{"formula": "Hf2S4Se2Zr", "sg": "C2/m", "xc": "PBE+D3(BJ)", "volume [Å³ per atom]": 22.5}
{"formula": "AsGaInP(11-20)", "sg": "R3m", "case": "8.3-Å-thick slab", "xc": "GGA-PBE", "ionization potential [eV]": 5.12}
{"formula": "Al2AsP", "sg": "P-3m1", "case": "substitutional Sn on the Al site (site 2 of 5), 1/24 substitution", "xc": "SevenNet-0 (machine-learned potential)", "substitution energy [eV]": 1.21}
{"formula": "B2GaN3(100)", "sg": "Imm2", "case": "4.1-Å-thick slab", "xc": "HSE06@PBE", "theoretical smallest direct gap [eV]": 2.407}
{"formula": "GaInSe2", "sg": "P63mc", "xc": "PBE+D3(BJ)", "remark": "without LO-TO splitting", "highest zone-center phonon frequency [cm⁻¹]": 266}
{"formula": "GeNiSi2Ti2", "sg": "C2", "xc": "r²SCAN", "density of states within about 0.4 eV of the Fermi level [states/eV per atom]": 0.752}
{"formula": "Ga3LiNa2S3Se3(10-10)", "sg": "P31m", "case": "5.6-Å-thick slab", "xc": "GGA-PBEsol", "remark": "doubtful: it includes the strain energy of another functional's geometry", "surface energy [J/m²]": 0.23}
{"formula": "PtPdSi2", "sg": "Pmc21", "xc": "GGA-PBEsol", "remark": "without LO-TO splitting", "highest zone-center phonon frequency [cm⁻¹]": 392}